With r2SCAN molecular dynamics, we obtain for the recoil ejection of HfCl4 from the surface of a-HfO2 with each replaced O exchanged for 2 Cl, 2.5 per nm², starting from the bare surface (12.88 eV recoil along the outward surface normal applied to HfCl4 as a unit, bridging ligands included, 2 Hf-O and 4 Cl-Hf surface bonds, Hf 2.38 Å beneath the topmost atom, 1.19 nm² supercell, T = 0 K, single MD trajectory) (remark: may be off, as the trajectory didn't conserve energy well; a learned potential made the glass) a gain in potential energy (at 287.03 fs) of 8.89 eV.